Mo2RhB2 (Immm)
functional: DFT-r2SCAN
EFG Vzz (B): -0.39 ×10²¹ V/m²
EFG asymmetry (B): 0.26
B quadrupolar coupling constant CQ (absolute value): 0.381 MHz
highest pure quadrupole resonance frequency of boron: 0.193 MHz

AgPt(SO4)2 (C2/m)
functional: DFT-r2SCAN
EFG Vzz (Ag): 4.67 ×10²¹ V/m²
EFG asymmetry (Ag): 0.65
EFG Vzz (S): -3.82 ×10²¹ V/m²
EFG asymmetry (S): 0.41
S quadrupolar coupling constant CQ (absolute value): 6.41 MHz
highest pure quadrupole resonance frequency of sulfur: 3.29 MHz

GdPd2O4 (I41/a)
functional: DFT-r2SCAN
EFG Vzz (Gd): 4.69 ×10²¹ V/m²
EFG asymmetry (Gd): 0.00
Gd quadrupolar coupling constant CQ (absolute value): 144 MHz
highest pure quadrupole resonance frequency of gadolinium: 72.0 MHz
EFG Vzz (O): -9.71 ×10²¹ V/m²
EFG asymmetry (O): 0.56

CaCl2·4H2O (P21/c)
functional: r2SCAN+rVV10
EFG Vzz (Ca): 2.88 ×10²¹ V/m²
EFG asymmetry (Ca): 0.46
Ca quadrupolar coupling constant CQ (absolute value): 2.84 MHz
highest pure quadrupole resonance frequency of calcium: 0.595 MHz
EFG Vzz (Cl): -1.83 ×10²¹ V/m²
EFG asymmetry (Cl): 0.54